Calculated properties

bare Co(0001), reaction Ru(tmm)(CO)3 → Ru(tmm)(CO)2* + CO* (Ru(tmm)(CO)3 = tricarbonyl(trimethylenemethane)ruthenium) at a full inhibitor layer of ethanol (bound by EtOH → C2H5O* + ½ H2; 5.4 per nm²), 1.47 nm² cell, gas at 10 Pa / transition-state theory on optB88-vdW//r2SCAN+rVV10 (remark: not checked against measurements; a spectator ligand has slipped on or left its metal; from a constrained structure, not a true saddle; the inhibitors move aside, over an unknown barrier; the product can fall back, so it assumes a further step that takes 1 s; the top may be a constrained point on the way into the layer; with estimated vibrations) / log10 of the net rate per site in s⁻¹, ignoring competing reactions (150 °C): -17.3 / log10 of the net rate per site in s⁻¹, ignoring competing reactions (250 °C): -16.9 / log10 of the net rate per site in s⁻¹, ignoring competing reactions (350 °C): -16.7
amorphous HfO2 with 6.7 OH per nm², reaction butanal → butanal* (bound by its C and its O), 1.19 nm² cell, gas at 10 Pa / transition-state theory on rev-vdW-DF2//r2SCAN+rVV10 (remark: this method missed its lab check on sticking probabilities; one patch of a glass that a learned potential made; the product can fall back, so it assumes a further step that takes 1 s; with estimated vibrations) / log10 of the net rate per site in s⁻¹, ignoring competing reactions (150 °C): -6.6 / log10 of the net rate per site in s⁻¹, ignoring competing reactions (250 °C): -8.0 / log10 of the net rate per site in s⁻¹, ignoring competing reactions (350 °C): -8.9 / log10 of the net rate per site in s⁻¹, ignoring competing reactions (450 °C): -9.5
pristine Ru(0001), reaction [C2H5O]* + Hf(MeCp)2Me(OMe) → Me* + [C2H5O]Hf(MeCp)2(OMe) (Hf(MeCp)2Me(OMe) = methoxo(methyl)bis(methylcyclopentadienyl)hafnium) at a full inhibitor layer of ethanol (bound by EtOH → C2H5O* + ½ H2; 5.7 per nm²), less one molecule per cell,, 1.57 nm² supercell, gas pressure 10 Pa / transition-state theory on optB88-vdW//r2SCAN+rVV10 (remark: not checked against measurements; an unconfirmed saddle; the separated products may be too high; with estimated vibrations) / log10 of the net rate per site in s⁻¹, ignoring competing reactions (150 °C): -11.5 / log10 of the net rate per site in s⁻¹, ignoring competing reactions (250 °C): -10.2 / log10 of the net rate per site in s⁻¹, ignoring competing reactions (350 °C): -9.2
amorphous Al2O3 with 7.2 OH per nm², reaction O-H* + MoCl5 → O-MoCl4* + HCl at a full inhibitor layer of iodoethane (bound by EtI + H* → C2H5* + HI; 4.5 per nm²), 1.11 nm² cell, gas at 10 Pa / transition-state theory on HSE06-D3(BJ)//r2SCAN+rVV10 (remark: not checked against measurements; from a constrained structure, not a true saddle; one patch of a glass that a learned potential made; the slab has a lower form; with estimated vibrations) / log10 of the net rate per site in s⁻¹, ignoring competing reactions (250 °C): -5.6 / log10 of the net rate per site in s⁻¹, ignoring competing reactions (400 °C): -4.9 / log10 of the net rate per site in s⁻¹, ignoring competing reactions (550 °C): -4.4
OH-terminated amorphous SiO2 (4.1 OH nm⁻²), reaction [C4H7O2]* + HfCp(NMe2)3 → NMe2* + [C4H7O2]Hf(C5H5)(NMe2)2 (HfCp(NMe2)3 = (cyclopentadienyl)tris(dimethylamido)hafnium) at a full inhibitor layer of butanoic acid (bound by nPrCOOH + OH* → C4H7O2* + H2O; 3.4 per nm²), 1.45 nm² supercell, gas pressure 10 Pa / transition-state theory on r2SCAN+rVV10 (remark: not checked against measurements; from a constrained structure, not a true saddle; one patch of a glass that a learned potential made; the slab has a lower form; with estimated vibrations) / log10 of the net rate per site in s⁻¹, ignoring competing reactions (150 °C): -22.2 / log10 of the net rate per site in s⁻¹, ignoring competing reactions (250 °C): -18.9 / log10 of the net rate per site in s⁻¹, ignoring competing reactions (350 °C): -16.7
amorphous Si3N4 surface with 4.3 NH2 nm⁻² and 4.3 NH nm⁻², reaction [C11H19O2]* + Ru(tmm)(CO)3 → [C11H19O2]Ru(tmm)(CO)2* + CO (Ru(tmm)(CO)3 = tricarbonyl(trimethylenemethane)ruthenium) at a full inhibitor layer of 2,2,6,6-tetramethyl-3,5-heptanedione (enol) (bound by Hthd + NH2* → C11H19O2* + NH3; 1.7 per nm²), 1.16 nm² supercell, gas pressure 10 Pa / transition-state theory on optB88-vdW//r2SCAN+rVV10 (remark: not checked against measurements; an unconfirmed saddle; its edge-sharing tetrahedra may be unusually reactive; one patch of a glass that a learned potential made; the slab has a lower form; with estimated vibrations) / log10 of the net rate per site in s⁻¹, ignoring competing reactions (150 °C): -22.9 / log10 of the net rate per site in s⁻¹, ignoring competing reactions (250 °C): -18.6 / log10 of the net rate per site in s⁻¹, ignoring competing reactions (350 °C): -15.6
pristine Mo(110), reaction TiCl4 → TiCl2* + Cl* + Cl* (in which further bonds part too), 1.12 nm² supercell, gas pressure 10 Pa / transition-state theory on r2SCAN+rVV10 (remark: this method missed its lab check on sticking probabilities; a higher saddle may lie on the way; an unconfirmed saddle; other bonds change too; the adsorbed molecule has a nearly broken bond; the product can fall back, so it assumes a further step that takes 1 s; the saddle may be that of another motion; with estimated vibrations) / log10 of the net rate per site in s⁻¹, ignoring competing reactions (150 °C): 0.9 / log10 of the net rate per site in s⁻¹, ignoring competing reactions (250 °C): 0.6 / log10 of the net rate per site in s⁻¹, ignoring competing reactions (350 °C): 0.4 / log10 of the net rate per site in s⁻¹, ignoring competing reactions (450 °C): 0.2
pristine W(110), reaction [C2H3O2]* + Hf(NMe2)4 → NMe2* + [C2H3O2]Hf(NMe2)3* (Hf(NMe2)4 = tetrakis(dimethylamido)hafnium) at a full inhibitor layer of acetic acid (bound by AcOH → C2H3O2* + ½ H2; 7.4 per nm²), 1.48 nm² supercell, gas pressure 10 Pa / transition-state theory on r2SCAN+rVV10 (remark: not checked against measurements; from a constrained structure, not a true saddle; the final products' energy is unknown; with estimated vibrations) / log10 of the net rate per site in s⁻¹, ignoring competing reactions (150 °C): -90.4 / log10 of the net rate per site in s⁻¹, ignoring competing reactions (250 °C): -74.4 / log10 of the net rate per site in s⁻¹, ignoring competing reactions (350 °C): -63.5